Simulation summary

At the DFT (r2SCAN) level, the 12 O atoms (those within 4 Å of the defect) at an O vacancy (charge 0; the missing O was bonded to 3 Ga; nearest metals Ga at 1.4 Å, Ga at 1.6 Å, Ga at 2.1 Å, Ga at 3.0 Å and Ga at 3.4 Å) in amorphous Ga2O3 (remark: not checked against measurements; a learned potential made the glass) shows an average defect-induced change in the initial-state O 1s binding energy of the same atoms of 0.08 eV.
According to PBEsol on rescaled r²SCAN geometries, a free-standing 1.28 nm diameter [110] nanowire of Al in Fm-3m (23 atoms per repeat) (remark: this method missed its lab check on elements' work functions) has a work function Φ of 4.16 eV.
According to RPBE + dilute-defect thermodynamics with r²SCAN vibrations, an aluminum interstitial in trigonal Pd2Al3 intermetallic in P-3m1 (in an interstitial hole (non-split), lowest formation energy among the sites found) (remark: not checked against measurements) has a log10 c_eq (per lattice site) at 400 °C, stoichiometric composition of -3.4, a log10 c_eq (per lattice site) at 400 °C, Al-rich by 0.2 at.% of -3.0 and a log10 c_eq (per lattice site) at 400 °C, Pd-rich by 0.2 at.% of -3.8.
At the detailed balance with unit sticking on r²SCAN+rVV10//rev-vdW-DF2 level, C2H6 on the Al/Ir-terminated (110) surface of IrAl (remark: the same calculation in rev-vdW-DF2 missed its lab check on binding energies) shows a log10 k_des (s⁻¹) at 200 °C of 11.4, a log10 k_des (s⁻¹) at 300 °C of 11.7 and a log10 k_des (s⁻¹) at 400 °C of 11.9.